DFT results

trigonal BiSb5Te9 (P3m1), neutral antisite bismuth on the antimony sublattice (site 1 of 5), 45-atom supercell / TASK / theoretical widest band gap in the vicinity of the Fermi level 0.599 eV / theoretical ε(lowest unoccupied) − ε(highest occupied) 0.599 eV
monoclinic BiInS2(010) slab (C2/m), 9.3 Å thick film / HISS (remark: doubtful: this k-mesh is coarse for a metal) / IP 5.07 eV
YIrGe (Pnma), (110) surface, 7.2 Å film / optB88-vdW (remark: doubtful: it includes the strain energy of another functional's geometry) / γ_surf 1.94 J m⁻²
monoclinic Cu3Ag2Co2(001) slab (C2/m), 11.8 Å thick film / PBEsol / average nearest-neighbor distance 2.454 Å / slab thickness between the outermost nuclei 10.80 Å / shortest interatomic distance d_min 2.277 Å
4H-niobium diselenide, bismuth at the selenium position (site 4 of 4), on 1 of 24 sublattice sites / BEEF-vdW / ΔE_sub 1.78 eV
elpasolite InNaRb2F6, neutral rubidium self-interstitial, 30-atom cell, chemical potentials of the pure elements / SevenNet-0 (machine-learned potential) / formation energy E_f 1.06 eV
Zr2VMnGe2 (P-4m2), (001) surface, 21.2 Å film / LDA / density of states N(E) averaged over approximately E_F ± 0.2 eV 0.931 states/eV per atom / spin polarization near the Fermi level -0.53 % / largest atomic spin magnetic moment 1.544 Bohr magnetons
monoclinic Sn2CdPbTe4(010) slab (C2/m), 6.6 Å thick film / PBEsol / work function φ 4.38 eV
W2Mo2S5Te3 (Pm), neutral W-on-Mo antisite (next to 4 S and 2 Te), 24-atom cell / r2SCAN0 / theoretical widest band gap in the vicinity of the Fermi level 1.858 eV / theoretical ε(lowest unoccupied) − ε(highest occupied) 1.858 eV
tetragonal AlCuNi2(100) slab (I-4m2), 3.6 Å thick film / MGGAC / density of states N(E) averaged over approximately E_F ± 0.2 eV 0.794 states/eV per atom
monoclinic Sn3TaS8 (P2/m), neutral sulfur monovacancy (site 2 of 4), 24-atom supercell / HSE06+D3(BJ) / density of states N(E) averaged over approximately E_F ± 0.4 eV 0.115 states/eV per atom
V5Si (Cmmm) / r2SCAN+D3(BJ)-ATM / theoretical bandgap energy 0.00 eV
tetragonal Pd4WV (P4/mmm) / N12 (remark: doubtful: it includes the strain energy of another functional's geometry) / E_f -0.13 eV per atom
tetragonal WZr2Si2 (P4/mbm) / PBEsol (remark: doubtful) / C11 349.7 GPa / C12 119.0 GPa
monoclinic ordered Hg0.6Zn0.4Se0.4Te0.6 (Cm) / vdW-DF-cx / theoretical ε(lowest unoccupied) − ε(highest occupied) 0.000 eV
tetragonal Al2InTi3(101) slab (P4/mmm), 8.4 Å thick film / vdW-DF3-opt1 / density of states N(E) averaged over approximately E_F ± 0.2 eV 1.157 states/eV per atom
triclinic CuCd2P2O8(001) slab (P-1), 6.5 Å thick film / TM / IP 6.55 eV
tetragonal Ta3ZrC4 (I4/mmm) / rVV10 / density of states N(E) averaged over approximately E_F ± 0.4 eV 0.300 states/eV per atom
rhombohedral NiLaSi2 (R-3m) / r2SCAN / volume 18.2 Å³/atom
IrPdGe2 (Pmn21), neutral B interstitial, 32-atom cell, from the pure elements / r2SCAN / formation energy E_f 1.96 eV
Y3Ga2Sn2 (C2/m) / PET-OMat-S (machine-learned potential) / B_0 63 GPa
monoclinic Co2MnSe6 (C2/m) / rVV10 / E_f -0.32 eV per atom
tetragonal SnFe2U2(100) slab (P4/mbm), 10.8 Å thick film / r2SCAN / work function φ 3.43 eV
monoclinic Ga2InAsSb2(010) slab (Cm), 4.3 Å thick film / LDA / IP 5.05 eV
tetragonal CoCr2 (I4/mmm) / MACE-MPA-0 (machine-learned potential) / volume 11.0 Å³/atom
SrO4Cl2 (Ccce), sheet, 2 layers / r2SCAN+rVV10 / conduction band minimum below the vacuum level 1.62 eV
tetragonal NbCoGe2 (P4/nmm) / MACE-MPA-0 (machine-learned potential) / minimum optical phonon frequency ω_min at the Γ point (imaginary modes negative) 108.7 cm^-1
cubic NiRh7 (Fm-3m), zinc at the nickel position, on 1 of 4 sublattice sites / PBEsol / ΔE_sub -0.78 eV
sodalite-type tetracalcium trialuminate, nickel at the aluminum position, on 1 of 12 sublattice sites / rMS-RPBEl / total spin moment per cell 3 Bohr magnetons / largest atomic spin magnetic moment 1.982 Bohr magnetons
Bi4In2Ba3, (010)-oriented slab, thickness: approx. 7 Å, indexing: ordered cell, substitution: Ga for outermost In / HSE12s / conduction band minimum below the vacuum level 2.97 eV
orthorhombic ordered HgSe0.5Te0.5(100) slab (Pmn2_1), 9.0 Å thick film / mBEEF / γ_surf 0.08 J m⁻²
monoclinic BiAgCuF8 (Cm) / HSE06+D3(BJ) / magnetic moment per atom 0.09 μB/atom